r2SCAN+rVV10 gives the reaction Si-H* + Si2Cl6 → Si-Si(SiCl3)Cl2* + HCl (ligand exchange on a hydrogen-ended surface; SiCl3 = trichlorosilyl) on H-saturated Si(100)-(2×1) dimer surface, one H per dimer atom (surface supercell of 1.18 nm²) (remark: not checked against measurements) a ΔE‡ (from the adsorbed state) of 1.88 eV, a transition state energy with respect to the isolated reactants of 1.42 eV, a ΔE‡_rev (adsorbed products) of 1.03 eV and an overall energy barrier including desorption (largest rise from any state to a later one) of 1.88 eV.

rev-vdW-DF2//r2SCAN+rVV10 predicts that the reaction O-H* + Hf(MeCp)2Me(OMe) → O-Hf(MeCp)2Me* + MeOH (Hf(MeCp)2Me(OMe) = methoxo(methyl)bis(methylcyclopentadienyl)hafnium) on β-Si3N4(0001) surface terminated with 6.0 OH nm⁻² and 6.0 NH nm⁻² (supercell area of 1.50 nm²) (remark: r2SCAN+rVV10 missed its lab check on barriers; the slab has a lower form) has a barrier height measured from the adsorbed state of 0.80 eV and a TS energy relative to separated reactants of -0.18 eV.

RPBE//r2SCAN+rVV10 predicts that the reaction Te (adatom) + Ge (top layer) → Te (top layer) + Ge (adatom) (an adatom's exchange into the top layer) on clean Si(001)-2×1, with its top layer of Ge (2.36 nm² cell) (remark: not checked against measurements) has an activation energy Ea of 0.92 eV, an activation energy of the reverse reaction of 1.22 eV and an effective energy barrier (largest climb from any state to any later state on the path) of 0.93 eV.

RPBE//r2SCAN+rVV10 predicts that the reaction Hacac → C5H7O2* + H* (by C-H scission, with further changes of bonds; Hacac = acetylacetone (enol)) on clean Pt(111) surface (supercell area of 1.07 nm²) (remark: r2SCAN+rVV10 missed its lab check on barriers; its electronic state is in doubt) has a barrier height measured from the adsorbed state of 0.82 eV and a TS energy relative to separated reactants of 1.38 eV.

ωB97M-V//r2SCAN+rVV10 gives the reaction O-H* + AlEt3 → O-AlEt2* + C2H6 (first ligand exchange) on low-cristobalite SiO2(101) with 4.9 single silanol groups per square nanometre (surface supercell of 1.63 nm²) (remark: r2SCAN+rVV10 missed its lab check on barriers) a ΔE‡ (from the adsorbed state) of 0.68 eV, a transition state energy with respect to the isolated reactants of -0.66 eV and a ΔE‡_rev (adsorbed products) of 1.86 eV.

rev-vdW-DF2//r2SCAN+rVV10 gives the reaction SiMe2(nBu)(NMe2) → C8H20NSi* + H* (by C-H scission; SiMe2(nBu)(NMe2) = butyl(dimethylamino)dimethylsilane) on clean Mo(110) surface (supercell area of 1.12 nm²) (remark: r2SCAN+rVV10 missed its lab check on barriers; crowded by its periodic images) a barrier height measured from the adsorbed state of 0.42 eV and a TS energy relative to separated reactants of -0.98 eV.

r2SCAN+rVV10 predicts that the reaction O-H* + Ru(EtCp)(dmpd) → O-Ru(EtCp)* + Hdmpd (Ru(EtCp)(dmpd) = (2,4-dimethylpentadienyl)(ethylcyclopentadienyl)ruthenium) on amorphous Al2O3 with 7.2 OH per nm² (1.11 nm² cell) (remark: this method missed its lab check on barriers; crowded by its periodic images; one patch of a glass that a learned potential made; the slab has a lower form) has a barrier height measured from the adsorbed state of 1.27 eV and a TS energy relative to separated reactants of 0.03 eV.

optB88-vdW//r2SCAN+rVV10 predicts that the reaction MoCl5 → MoCl4* + Cl* on amorphous RuO2 film on Ru(0001) bearing 3.8 OH/nm² (model of the native oxide on Ru) (supercell area of 1.57 nm²) (remark: r2SCAN+rVV10 missed its lab check on barriers; a lower path may exist; includes a change of the surface's moments; includes a rearrangement of the surface; its electronic state is in doubt; one patch of a glass that a learned potential made; other bonds change too) has a barrier height measured from the adsorbed state of 0.38 eV.

r2SCAN+rVV10 predicts that the reaction SiHCl3(g) → SiCl3* + H* (dissociative adsorption) at the two atoms of one dimer (bare Ge and bare Ge) on otherwise H-covered Ge(001)-2×1 (2.56 nm² cell) (remark: this method missed its lab check on barriers) has a ΔE‡ (from the adsorbed state) of 0.54 eV, a transition state energy with respect to the isolated reactants of 0.14 eV, an activation energy of the reverse reaction of 2.04 eV and an effective energy barrier (largest climb from any state to any later state on the path) of 0.54 eV.

rev-vdW-DF2//r2SCAN+rVV10 predicts that the reaction Mo(CO)5* + H2 → Mo(CO)4(H2)* + CO on hydroxylated monoclinic ZrO2(-111), with 4.5 bridging OH per nm², carrying the product of Mo(CO)6 → Mo(CO)5* + CO (supercell area of 1.33 nm²) (remark: not checked against measurements; the ligand could probably leave far faster unaided) has a barrier height measured from the adsorbed state of 1.21 eV and a TS energy relative to separated reactants of 1.05 eV.

rev-vdW-DF2//r2SCAN+rVV10 gives the reaction PH2* → PH* + H* (decomposition of an adsorbed fragment; the group's H moves to a surface Si atom that is two bonds from its site) at two neighbouring atoms of a step's edge (Si-PH2 and bare Si) on otherwise hydrogen-covered (000-1) face of 4H-SiC with bilayer steps (surface supercell of 2.62 nm²) (remark: r2SCAN+rVV10 missed its lab check on barriers) an activation energy Ea of 0.35 eV and an activation energy of the reverse reaction of 0.59 eV.

HSE06-D3(BJ)//r2SCAN+rVV10 predicts that the reaction O-H* + O-Hf(NMe2)3* → (O)2Hf(NMe2)2* + HNMe2 (later ligand exchange; following O-H* + Hf(NMe2)4 → O-Hf(NMe2)3* + HNMe2; the grafted Hf is bonded to one O and one OH of the surface) on amorphous HfO2 with 6.7 OH groups per square nanometer (surface supercell of 1.19 nm²) (remark: r2SCAN+rVV10 missed its lab check on barriers; one patch of a glass that a learned potential made) has an activation energy Ea of 0.01 eV, a ΔE‡_rev (adsorbed products) of 0.75 eV and an overall energy barrier including desorption (largest rise from any state to a later one) of 0.59 eV.

optB88-vdW//r2SCAN+rVV10 gives the reaction Ge-H* + SiH3Me → Ge-SiH2Me* + H2 (SiH3Me = methylsilane) on 2×1 reconstruction of the Si0.5Ge0.5 (100) surface terminated with one hydrogen per dimerized atom (supercell area of 1.22 nm²) (remark: r2SCAN+rVV10 missed its lab check on barriers; one random arrangement of the alloy) a barrier height measured from the adsorbed state of 1.79 eV and a TS energy relative to separated reactants of 1.45 eV.

rev-vdW-DF2//r2SCAN+rVV10 predicts that the reaction HfCp(NMe2)3 → Hf(C5H5)(NMe2)2* + NMe2* (HfCp(NMe2)3 = (cyclopentadienyl)tris(dimethylamido)hafnium) on amorphous WO3 with 4.1 OH per nm² (a model of tungsten's native oxide) (1.46 nm² cell) (remark: r2SCAN+rVV10 missed its lab check on barriers; one patch of a glass that a learned potential made) has a barrier height measured from the adsorbed state of 0.19 eV and a TS energy relative to separated reactants of -1.27 eV.